Calculated properties

1. clean TiN(100), bis(ethylcyclopentadienyl)ruthenium adsorbed on a full inhibitor layer of 1-octanethiol (bound by OctSH → C8H17S* + ½ H2; 5.6 per nm²), 1.78 nm² surface unit cell, gas-phase pressure of 10 Pa: transition-state theory on optB88-vdW//r²SCAN+rVV10 (remark: not checked against measurements; its electronic state is in doubt; with estimated vibrations) lg θeq for molecular adsorption at 250 °C, with no reactions considered -8.8